First-principles data

Compound; Case; Theory; Remark; Result
decomposition of adsorbed CCHCHCH(C)O to adsorbed CCHCHCHO and adsorbed atomic carbon on the Ru(10-11) surface; -; rev-vdW-DF2; not checked against measurements; reaction energy at infinite separation of the adsorbed species -1.20 eV
CH2C(O)N(ads) → CH2CN(ads) + O(ads) on the Cu(111) surface; -; rev-vdW-DF2; not checked against measurements; reaction energy at infinite separation of the adsorbed species 0.15 eV
the reaction HCN* → CH* + N* on Al-terminated γ-TiAl(110); -; r2SCAN+rVV10//rev-vdW-DF2; "not checked against measurements; the slab's lower magnetic state isn't used"; reaction energy at infinite separation of the adsorbed species -1.45 eV
the reaction IrO(acac)* → IrO* + acac* on Ir(211); acac: acetylacetonate; optB88-vdW//rev-vdW-DF2; this method puts whole depositions too far uphill; reaction energy at infinite separation of the adsorbed species -0.63 eV
SiBr3N(CH3)2(a) → N(CH3)2(a) + SiBr3(a) at the Si-terminated NbSi2(10-12) surface; -; r2SCAN+rVV10//rev-vdW-DF2; not checked against measurements; reaction energy at infinite separation of the adsorbed species -1.11 eV
the reaction Mo((CH3)3CN)2(N(CH3)2)2* → Mo((CH3)3CN)2(N(CH3)2)* + N(CH3)2* on Si-terminated hexagonal MoSi2(10-11); -; r2SCAN+rVV10//rev-vdW-DF2; this method puts whole depositions too far uphill; reaction energy at infinite separation of the adsorbed species -1.88 eV
amorphous HfO2 surface with an OH density of 6.7 nm⁻²; "reaction O-[C5H13O2Si]* + Hf(NMe2)4 → O-Hf(NMe2)3* + [C5H13O2Si]NMe2* (Hf(NMe2)4 = tetrakis(dimethylamido)hafnium) at a full inhibitor layer of trimethoxy(propyl)silane (bound by Si(nPr)(OMe)3 + H* → SiC5H13O2* + CH4O; 2.5 per nm²), less one molecule per cell,, 1.19 nm² surface unit cell"; ωB97M-V//r2SCAN+rVV10; "not checked against measurements; one patch of a glass that a learned potential made; other bonds change too"; reaction energy from the separated reactants to the adsorbed products -0.41 eV
fragmentation of surface-bound SiH3SiH2 into surface-bound SiH3 and SiH2 on CoSi(100) with Co/Si termination and a pre-existing Si adlayer of 12.8 atoms nm⁻²; 1.17 nm² surface supercell; optB88-vdW//rev-vdW-DF2; not checked against measurements; reaction energy at infinite separation of the adsorbed species -0.20 eV